With PBEsol, we obtain for Si on Mo's site in a stack of monoclinic HfO2(010) between Mo(110) electrodes (topmost electrode plane facing the oxide at interface 1, 10 Mo + 1 O ligands, N_s = 9.4×10¹³ cm⁻²) (remark: one site in one model; not checked against measurements) a formation energy at the electrode's Fermi level (against Si and bcc Mo) of -0.51 eV. With r2SCAN, we obtain for the C_O substitutional defect in the Ti3AlC(001)/m-HfO2(001)/Ti3AlC(001) heterostructure (N = 7.5×10¹³ cm⁻², m-HfO2 site coordinated to 3 Hf, 9.2 Å from the electrode's outermost plane at interface 1) (remark: one site in one model; includes a wider rearrangement of the stack; a lone defect's would differ; far spins add noise; not checked against measurements) a defect formation energy (DFE) at the electrode's E_F, w.r.t. C(graphite) and molecular O2 of 6.26 eV. With LAK, we obtain for interstitial hydrogen in an amorphous HfO2–amorphous SiO2 dielectric stack between TiN(001) electrodes, O-rich by 1.7 atoms per nm² (4.0 Å from the electrode's outer plane at interface 1 (with the amorphous HfO2), in the amorphous HfO2, 8.6×10¹³ per cm²) (remark: one site in one model; includes a wider rearrangement of the stack; only one void was searched; not checked against measurements) a formation energy at the metal gate Fermi level, chemical potential from H2 molecules of -0.13 eV. With HSE06, we obtain for interstitial B in a heterostructure of amorphous HfO2 between TiN(001) electrodes (distance to the outermost electrode plane 1.3 Å, interface 1, sheet density 8.6×10¹³ cm⁻²) (remark: one site in one model; not checked against measurements) a formation energy at the electrode's Fermi level (against α-rhombohedral B) of 1.72 eV.